Simulation summary

crystal, symmetry, system, method, calculated bandgap [eV]
Ca2NiPdZn, Imm2, at 20 GPa, hybrid DFT (HSE06), 0.00
LiGaSeS, I212121, +0.75% biaxial strain in the (001) plane, hybrid DFT (HSE06), 3.64